Calculated properties

We ran DFT-r2SCAN on Pt3Ir2Al [Cmmm] and found that its lowest optical phonon at the zone centre (negative if imaginary) is 31.41 cm⁻¹. We ran DFT-HSE06 on orthorhombic AlCu2Fe4Hf4In3Rh2 [Fmm2, No. 42] (remark: not the ground state) and found that its net magnetic moment is 0.69 μB per atom. When monoclinic C4H10F4PbS2 [P2_1/c, No. 14] is calculated with rVV10 (remark: without LO-TO splitting), the highest zone-center phonon frequency is 3078 cm⁻¹. We ran DFT-HSE06 on rhombohedral PbTe7Zn6 [R3m, No. 160] and found that its calculated smallest direct gap is 1.773 eV. We ran DFT-r2SCAN on rhombohedral AlIn4P4Sb [R3m, No. 160] (uniaxial strain ∥ [0001]: -1%) and found that its volume is 26.2 Å³ per atom. When Ti2V2SSe7 [P3m1] is calculated with r2SCAN+D3(BJ) (remark: doubtful: the average over energy may be far from the value at the Fermi level itself, and can even change the other way), the density of states within about 0.4 eV of the Fermi level is 0.307 states/eV per atom. When rhombohedral SSeTa [R3m, No. 160] (R3m ordering, 25% unlike pairs) is calculated with mBEEF, the density of states within about 0.4 eV of the Fermi level is 0.627 states/eV per atom. We ran DFT-HSE06 on tetragonal NiPRh [P4/nmm, No. 129] and found that its calculated band gap is 0.00 eV. When tetragonal Fe2GeSbZr2 [I-42d, No. 122] (ferromagnetic (001) planes stacked antiferromagnetically) is calculated with DFT-r2SCAN, the volume is 18.9 Å³ per atom. When Zr3IrCoNiAl3 [P-6] is calculated with MS0, the density of states within about 0.2 eV of the Fermi level is 0.496 states/eV per atom. When cubic AgPdSn [F-43m, No. 216] is calculated with DFT-PBEsol, the volume is 20.1 Å³ per atom. When hexagonal InSSc2 [P6_3/mmc, No. 194] is calculated with DFT (LDA), the density of states within about 0.2 eV of the Fermi level is 0.504 states/eV per atom. When tetragonal Fe3Si2W [P4/mmm, No. 123] (under 3 GPa) is calculated with r2SCAN+rVV10, the density of states within about 0.2 eV of the Fermi level is 0.398 states/eV per atom. When tetragonal S4SiZr [I4_1/amd, No. 141] is calculated with DFT-r2SCAN, the volume is 21.2 Å³ per atom. We ran DFT (LDA) on orthorhombic Co3O5Sr2 [Cmmm, No. 65] (remark: doubtful: it includes the strain energy of another functional's geometry) and found that its formation energy is -1.91 eV per atom. When hexagonal C2Hf3Sb [P6_3/mmc, No. 194] (ε_biax = -1.5% in the (0001) plane) is calculated with AM05, the density of states within about 0.4 eV of the Fermi level is 0.312 states/eV per atom.